| compound | space group | system | functional | result |
|---|---|---|---|---|
| HfPtS4 | P-3m1, No. 164 | -1% isotropic strain within the (0001) plane | SevenNet-0+D3(BJ) (machine-learned potential) | volume 19.0 Å³ per atom |
| K2BrI | R-3m | - | DFT-HSE06 | volume 41.2 Å³ per atom |
| Ga3AlSbAs3 | Amm2, No. 38 | - | DFT-HSE06 | theoretical band-gap energy 0.67 eV |
| Al2S2Se | Imm2, No. 44 | - | DFT-PBEsol | reciprocal of the direction-averaged inverse hole effective mass 0.767 m_e; Voigt–Reuss–Hill shear modulus 20.54 GPa; aggregate Young's modulus Y (VRH) 51.05 GPa; polycrystalline Poisson's ratio ν (Hill average) 0.243; polycrystalline longitudinal elastic wave velocity vl 4.534 km/s |
| GaAl3P2Sb2 | P-4m2, No. 115 | - | DFT-PBEsol | E_form -0.28 eV atom⁻¹ |
| CaHgBr2 | R-3m, No. 166 | - | DFT-PBEsol | volume 35.0 Å³ per atom |
| In6PAs5 | C222, No. 21 | - | GFN1-xTB (tight binding) | volume 27.8 Å³ per atom |
| BeZn4S2Se3 | R3m, No. 160 | - | DFT-PBEsol | theoretical band-gap energy 1.63 eV |